First-principles data

crystal	space group	functional	remark	largest spin moment on one atom [μB]
neptunium(III) chloride (NpCl3)	P63/m	WC+SOC	-	3.415
Pb4MnSe2Te3	I4mm	TPSSh	not the ground state	4.512